DFT results

Within PBE, the (11-20) facet of AlIn2Sb3 [P3m1] (d_slab = 4.5 Å) is found to have a VBM depth below vacuum of 4.83 eV.

The (11-20) facet of wurtzite AlP (d_slab = 15.5 Å) was studied in PBE+rVV10L, where its VBM depth below vacuum equals 5.71 eV.

A sheet of MoSe2 was studied in PBEsol, where its VBM depth below vacuum equals 5.40 eV.

Within vdW-DF2, the (001) facet of scheelite-type VLuO4 (d_slab = 11.0 Å) is found to have a VBM depth below vacuum of 7.64 eV.